{"formula": "Au₂CuTa", "sg": "P4/mmm, tetragonal", "xc": "LAK", "density of states within about 0.2 eV of the Fermi level [states/eV per atom]": 0.468, "mean Fermi velocity [10⁵ m/s]": 6.915}
{"formula": "IrRu5", "sg": "Cmmm", "case": "at 6 GPa", "xc": "DFT (r2SCAN)", "density of states within about 0.2 eV of the Fermi level [states/eV per atom]": 0.939}
{"formula": "AuZn5Ga4", "sg": "R-3m", "xc": "hybrid DFT (HSE06)", "density of states within about 0.2 eV of the Fermi level [states/eV per atom]": 0.249}
{"formula": "AlCd₄Hf₅", "sg": "P4/mmm, tetragonal", "case": "+1% biaxial strain in the (001) plane", "xc": "DFT-PBEsol", "density of states within about 0.2 eV of the Fermi level [states/eV per atom]": 0.887, "mean in-plane stress, positive in tension [GPa]": 1.077}
{"formula": "Sr2Cu2Al", "sg": "R-3m", "case": "+1.2% biaxial strain in the (0001) plane", "xc": "r2SCAN+SOC", "density of states within about 0.2 eV of the Fermi level [states/eV per atom]": 0.651, "energy relative to the unstrained cell [meV/atom]": 2.999, "mean in-plane stress, positive in tension [GPa]": 1.348}
{"formula": "MnRh₂Ti", "sg": "P4/mmm, tetragonal", "xc": "LDA (VWN)", "remark": "not the ground state", "density of states within about 0.2 eV of the Fermi level [states/eV per atom]": 0.880, "mean Fermi velocity [10⁵ m/s]": 3.357, "spin polarisation near the Fermi level [%]": 2.35, "largest spin moment on one atom [μB]": 3.225}
{"formula": "S₃Sc₄", "sg": "Cmmm, orthorhombic", "case": "+3.38% shear strain between [010] and [100]", "xc": "BLYP", "density of states within about 0.2 eV of the Fermi level [states/eV per atom]": 0.540}
{"formula": "Re₃Se₂Te₄", "sg": "P3m1, trigonal", "xc": "SCAN", "density of states within about 0.2 eV of the Fermi level [states/eV per atom]": 0.840}
{"formula": "YScGa6", "sg": "P4/mmm", "xc": "rSCAN", "density of states within about 0.2 eV of the Fermi level [states/eV per atom]": 0.379}
{"formula": "CoO₃Sn", "sg": "R3̄, rhombohedral", "case": "-2% uniaxial strain along [0001]", "xc": "DFT-PBEsol", "density of states within about 0.2 eV of the Fermi level [states/eV per atom]": 0.707, "spin polarisation near the Fermi level [%]": -99.24, "largest spin moment on one atom [μB]": 2.569, "energy relative to the unstrained cell [meV/atom]": 1.683, "uniaxial stress, positive in tension [GPa]": -2.612}
{"formula": "Ca₃OZn", "sg": "Pm3̄m, cubic", "xc": "DFT (r2SCAN)", "density of states within about 0.2 eV of the Fermi level [states/eV per atom]": 0.555, "elastic constant C44 [GPa]": 44.08}
{"formula": "Br₂MoO", "sg": "C2/m, monoclinic", "case": "at 2 GPa", "xc": "r2SCAN+rVV10", "density of states within about 0.2 eV of the Fermi level [states/eV per atom]": 0.372}
{"formula": "AgHfNb", "sg": "I4mm, tetragonal", "xc": "DFT (r2SCAN)", "density of states within about 0.2 eV of the Fermi level [states/eV per atom]": 0.610, "mean Fermi velocity [10⁵ m/s]": 4.311, "shear modulus (Hill average) [GPa]": 32.99, "Young's modulus (Hill average) [GPa]": 91.31, "elastic constant C11 [GPa]": 227.1, "elastic constant C12 [GPa]": 62.33}
{"formula": "Cu4GeTe5", "sg": "R-3m", "case": "on the lattice of Sn4GeTe5", "xc": "DFT (r2SCAN)", "remark": "doubtful", "density of states within about 0.2 eV of the Fermi level [states/eV per atom]": 0.724}
{"formula": "AgAlSe₂", "sg": "R3m, rhombohedral", "xc": "DFT-PBEsol", "density of states within about 0.2 eV of the Fermi level [states/eV per atom]": 0.143}
{"formula": "Ag₂GaZr", "sg": "Fm3̄m, cubic", "xc": "hybrid DFT (HSE06)", "density of states within about 0.2 eV of the Fermi level [states/eV per atom]": 0.271, "mean Fermi velocity [10⁵ m/s]": 8.684}
{"formula": "Al₂NiW₃", "sg": "C2, monoclinic", "case": "at 8 GPa", "xc": "DFT-PBEsol", "density of states within about 0.2 eV of the Fermi level [states/eV per atom]": 0.735}
{"formula": "Bi₂Cs₃K₂Rb", "sg": "P3m1, trigonal", "xc": "DFT-PBEsol", "density of states within about 0.2 eV of the Fermi level [states/eV per atom]": 0.555}
{"formula": "CrAl3", "sg": "I4/mmm", "xc": "DFT (LDA)", "remark": "not the ground state", "density of states within about 0.2 eV of the Fermi level [states/eV per atom]": 0.609, "spin polarisation near the Fermi level [%]": 28.95, "largest spin moment on one atom [μB]": 1.740, "magnetocrystalline anisotropy (positive for an easy axis) [meV/atom]": 0.014, "magnetocrystalline anisotropy per volume (positive for an easy axis) [MJ/m³]": 0.157, "orbital moment of the most magnetic element [μB]": 0.003}
{"formula": "Al₃GaIr₂Zr₂", "sg": "Cm, monoclinic", "case": "+3% biaxial strain in the (010) plane, other dimensions held", "xc": "mBEEF", "density of states within about 0.2 eV of the Fermi level [states/eV per atom]": 0.439}
{"formula": "D022 Al₃Ta", "sg": "I4/mmm, tetragonal", "xc": "OFR2", "density of states within about 0.2 eV of the Fermi level [states/eV per atom]": 0.160, "mean Fermi velocity [10⁵ m/s]": 3.234}
{"formula": "Ir₃Ni₂Pd₂", "sg": "R3m, rhombohedral", "case": "on the lattice of Pd2Co3Ni2", "xc": "r2SCAN+rVV10", "density of states within about 0.2 eV of the Fermi level [states/eV per atom]": 1.078}
{"formula": "Pb2SnHgS4", "sg": "P2/m", "case": "on the lattice of Pb2SnHgSe4", "xc": "hybrid DFT (HSE06)", "density of states within about 0.2 eV of the Fermi level [states/eV per atom]": 0.028}
{"formula": "CaNNi", "sg": "P4/mmm, tetragonal", "xc": "DFT (r2SCAN)", "density of states within about 0.2 eV of the Fermi level [states/eV per atom]": 0.480, "mean Fermi velocity [10⁵ m/s]": 4.773, "shear modulus (Hill average) [GPa]": 58.96, "Young's modulus (Hill average) [GPa]": 149.9, "elastic constant C11 [GPa]": 152.3, "elastic constant C12 [GPa]": 61.89}